Simulation summary

Crystal & Symmetry & System & Functional & Remark & Result \\
\hline
LaZnIn & P31m & Cd substituting for Zn (next to 3 In and 6 La), 1 in 9 & HSE06 & - & density of states within about 0.4 eV of the Fermi level 0.529 states/eV per atom \\
La2Ir5B4 & Fmmm & neutral Ir vacancy (site 1 of 3), 33-atom cell & vdW-DF3-opt2 & - & density of states within about 0.4 eV of the Fermi level 0.278 states/eV per atom \\
HfTe2 (hafnium(IV) telluride) & P-3m1 & with -2.4% equibiaxial strain applied parallel to (0001) & rev-vdW-DF2 & - & density of states within about 0.4 eV of the Fermi level 0.317 states/eV per atom \\
Ga4InAu3Ca2 & P-4m2 & - & r2SCAN & - & density of states within about 0.4 eV of the Fermi level 0.361 states/eV per atom \\
LaYAl2 & Fm-3m & neutral Y-on-La antisite, 32-atom cell & r2SCAN & - & density of states within about 0.4 eV of the Fermi level 0.413 states/eV per atom \\
AlNi4PdP & P4/mmm & - & HSE06 & - & density of states within about 0.4 eV of the Fermi level 0.139 states/eV per atom \\
Nb2Ru3Al & P4/mmm & neutral Ru vacancy (8-fold site), 24-atom cell & TM & - & density of states within about 0.4 eV of the Fermi level 0.529 states/eV per atom \\
BiZn2Y5 & I4/mcm & neutral V_Y (12-fold site), 32 atoms per supercell & BEEF-vdW & - & density of states within about 0.4 eV of the Fermi level 0.997 states/eV per atom \\
V4NbTi & F-43m & neutral vanadium-on-Ti antisite, 24 atoms per supercell & optB88-vdW & - & density of states within about 0.4 eV of the Fermi level 1.562 states/eV per atom \\
Pb3La5S & P6_3/mcm & neutral S_i, 36 atoms per supercell & r2SCAN+rVV10+SOC & - & density of states within about 0.4 eV of the Fermi level 0.605 states/eV per atom \\
NbMo2VO8 & Cmmm & neutral v_Mo, 24 atoms per supercell & r2SCAN & not the ground state & density of states within about 0.4 eV of the Fermi level 0.288 states/eV per atom; spin polarisation near the Fermi level 53.16 %; net spin moment of the cell 3.998 μB; largest spin moment on one atom 1.504 μB \\
SrRuFeGe2 & I-4m2 & neutral Ru vacancy, 25-atom cell & PBEsol & - & density of states within about 0.4 eV of the Fermi level 0.755 states/eV per atom; spin polarisation near the Fermi level -42.93 %; net spin moment of the cell 7.107 μB; largest spin moment on one atom 1.773 μB \\
Pd3Sr3Si & P-1 & neutral Si_i, 28 atoms per supercell & HSE06 & - & density of states within about 0.4 eV of the Fermi level 0.387 states/eV per atom \\
Ta3B4 & Immm & In_Ta (7-fold site), 16.7% In doping & LDA & - & density of states within about 0.4 eV of the Fermi level 0.229 states/eV per atom \\
Ga4Zn3Sr2Si & P-4m2 & neutral V_Ga (site 1 of 3), 30 atoms per supercell & r2SCAN & - & density of states within about 0.4 eV of the Fermi level 0.308 states/eV per atom \\
Sr2ZnGeN & P-1 & - & HSE06 & - & density of states within about 0.4 eV of the Fermi level 0.413 states/eV per atom \\
VHf3Se6Te2 & Pm & - & r2SCAN+D3(BJ) & - & density of states within about 0.4 eV of the Fermi level 0.323 states/eV per atom; spin polarisation near the Fermi level 52.87 %; largest spin moment on one atom 1.657 μB \\
MoSnTe4 & P-6m2 & neutral Sn_i, 24 atoms per supercell & vdW-DF3-opt2 & - & density of states within about 0.4 eV of the Fermi level 0.382 states/eV per atom \\
GaVHf & Imma & Ti_V, sublattice concentration 1/12 & r2SCAN-L & - & density of states within about 0.4 eV of the Fermi level 0.937 states/eV per atom \\
Al2TaTi & P4/mmm & neutral V_Ta, 32 atoms per supercell & PBEsol & - & density of states within about 0.4 eV of the Fermi level 0.643 states/eV per atom \\
ordered CrW0.5Mo0.5N2 & P3m1 & Sn_Cr (site 2 of 4), 25% Sn doping & LDA & - & density of states within about 0.4 eV of the Fermi level 0.599 states/eV per atom; net spin moment of the cell 0.000 μB; largest spin moment on one atom 0.000 μB; spin polarisation near the Fermi level 10.14 % \\
RuMoWV & F-43m & Hf_V, sublattice concentration 1/8 & HSE06 & - & density of states within about 0.4 eV of the Fermi level 0.692 states/eV per atom \\
Ga6N3P2As & Pm & neutral N vacancy (site 2 of 3), 24-atom cell & HSE06 & - & density of states within about 0.4 eV of the Fermi level 0.082 states/eV per atom \\
TcLiF6 & Fm-3m & neutral V_F, 32 atoms per supercell & r2SCAN & doubtful: the average over energy may be far from the value at the Fermi level itself, and can even change the other way & density of states within about 0.4 eV of the Fermi level 1.006 states/eV per atom \\